Calculated properties

Within DFT (PBEsol), Fe substituting for Co (next to 6 Co, 6 Ge and 1 Si) in Co4SiGe3 (space group R3) (under -1% of biaxial strain in the (0001) plane ({111} on the underlying cubic axes), 25% Fe) is found to have an a-axis lattice constant of 6.351 angstrom, a cell parameter along the c axis of 7.908 angstrom, a doped-site bond distance d_avg, averaged over the 13 nearest neighbours of 2.591 angstrom and a relative change in volume per atom of 0.325 %.
Within r2SCAN+rVV10, the (10-10) surface of Cu2InAlO4 (space group P-3m1) (5.3 Å film) is found to have an ionization potential of 5.03 eV.
a Cd3Be2S4Te(100) slab (space group I-4m2) (7.7 Å film) was studied in DFT (PBEsol), where its ionization potential equals 4.44 eV.
RuTiBa2O6 (space group P4/mmm) was studied in MACE-MPA-0 (machine-learned potential), where its atomic volume equals 13.3 A^3/atom.
A sheet of Ga2SeS (space group P-3m1) (1 layer) was studied in PBEsol+D3(BJ) (remark: doubtful), where its ionization potential equals 6.20 eV.
Within PBE+D3, an orthorhombic MgSiN2(100) slab (space group Pna21) (7.9 Å film) is found to have an EA of 2.35 eV.
SnSi2 (space group I-4m2) was studied in PET-OMAD-S (machine-learned potential), where its atomic volume equals 24.4 A^3/atom.
Within PBEsol+D3(BJ), Cd3HgSTe3 (space group P3m1) is found to have a calculated E_gap (HOMO-LUMO) of 0.000 eV.
Within DFT-LDA, a sheet of BiSbTe3 (space group R3m) (1 layer) is found to have an E_f of -0.10 eV atom⁻¹.
Within DFT (PBE), AlGa2PAs2 (space group P3m1) is found to have an atomic volume of 22.7 A^3/atom.
Within DFT (PBE), the (100) surface of FeNi4 (space group C2/m) (10.8 Å film) is found to have a surface energy per unit area of 2.27 J m-2.
SnTiBa2O6 (space group Fm-3m) was studied in PET-OMAD-S+D3(BJ) (machine-learned potential), where its Θ_D (elastic) equals 548.3 K.
a zinc-blende AlAs(110) slab (6.0 Å film) was studied in PET-OMAD-S (machine-learned potential), where its surface energy per unit area equals 0.82 J m-2.
a c-Si(001) slab (5.4 Å film, hydrogen-capped) was studied in DFT (PBEsol), where its surface energy referenced to the bulk and molecular H2 equals 0.485 J m-2.
Br_Te (site 1 of 6) in a sheet of BiSb3Te6 (1 in 12) was studied in DFT (PBE) (remark: doubtful), where its E_vac − E_F equals 4.37 eV.
Pb4PdFe (space group I422) was studied in SevenNet-0 (machine-learned potential), where its atomic volume equals 23.8 A^3/atom.
Within PET-OMat-S (machine-learned potential), the (010) surface of YTlGe (space group Cmcm) (5.2 Å film) is found to have a surface energy per unit area of 0.93 J m-2.
a NiAs-type VP(10-10) slab (10.9 Å film) was studied in PET-OMat-S (machine-learned potential), where its surface energy per unit area equals 1.59 J m-2.
Within optB88-vdW, a RhO2(110) slab (space group P42/mnm) (6.3 Å film) is found to have a density of electronic states g(E) within roughly 0.2 eV on either side of the Fermi level of 0.829 states/eV per atom.
Within DFT-LDA, Pb3BiK2 (space group R-3m) (remark: doubtful: the k-mesh, or the interpolation on it, may be too coarse) is found to have a density of electronic states g(E) within roughly 0.4 eV on either side of the Fermi level of 0.438 states/eV per atom.
Within DFT (PBEsol), Sb_Cu (3-fold site) in hexagonal CuS (5.56% Sb) (remark: doubtful: the cell's symmetry or starting geometry may have kept it from a lower structure) is found to have a density of electronic states g(E) within roughly 0.4 eV on either side of the Fermi level of 0.306 states/eV per atom.
a Zn2PI(11-20) slab (space group P3m1) (4.0 Å film) was studied in HSE06@PBE, where its EA equals 2.73 eV.
Within EAM (force field), Pd2Co5 (space group R-3m) is found to have an elastic stiffness c44 of 53.83 GPa and a Poisson's ratio (Hill) of 0.348.
Pb_Sb in SbVS4 (space group P-6m2) (1 in 4) was studied in PBE+D3(BJ), where its density of electronic states g(E) within roughly 0.4 eV on either side of the Fermi level equals 0.579 states/eV per atom, its near-E_F spin polarization equals -10.74 % and its largest single-site spin moment (m_max) equals 0.461 μ_B.